PBEsol gives the (001) facet of TiAg2BaSe4 (I222) (12.6 Å thin film) an average nearest-neighbour interatomic distance of 2.550 Å, a separation of the film's two opposite outermost atomic planes of 11.26 Å and a shortest nearest-neighbor distance of 2.394 Å.
EAM (force field) gives the (101) facet of theta-CuAl2 (7.5 Å thin film) a surface energy σ of 1.22 J/m².
r2SCAN predicts that the (110) facet of MgPb2SeTe2 (I4mm) (6.3 Å thin film) has a VBM depth below vacuum of 4.71 eV.
PBE+rVV10L predicts that ScN (I4/mmm) (biaxially strained by -3% in the (001) plane) has a calculated HOMO-LUMO gap of 0.000 eV.
PBEsol predicts that the (110) facet of double perovskite NbYBa2O6 (8.9 Å thin film) has a VBM depth below vacuum of 5.35 eV.
HSE03 predicts that the (110) surface of MgZnO2 (P4/mmm) (4.2 Å film) has a calculated energy gap of 2.54 eV. In the lab, Mg0.5Zn0.5O (alloy) shows a band gap of 4.5 eV (film, metastable solid solution).
PBE gives KRb3NiHgO4 (Amm2) (remark: doubtful) an electron effective mass of 8.92 mₑ.
WC gives the (0001) facet of A-type Sc2O3 (16.7 Å thin film) (remark: doubtful: it includes the strain energy of another functional's geometry) a surface energy σ of 0.62 J/m².
SevenNet-0 (machine-learned potential) predicts that the (100) facet of CoSc3C4 (Immm) (8.5 Å thin film) has a surface energy σ of 1.76 J/m².
PBE gives the (11-20) facet of NbTaCN (R3m) (4.7 Å thin film) a mean density of states in a window of roughly ±0.2 eV centred on E_F of 0.599 states/eV per atom.
PBEsol predicts that C (Fd-3m) has an a-axis lattice constant of 3.553 Å, a density of 3.558 g/cm^3, an average nearest-neighbour interatomic distance of 1.538 Å and an average nearest-neighbor distance around C (CN = 4) of 1.538 Å. In experiments on it, a = 3.56 Å (diamond, 298 K) and the density is 3.5 g/cm³ (diamond, CVD).
r2SCAN predicts that ordered Sn0.25Si0.75 (Cmcm) has a V/N of 23.4 A^3/atom.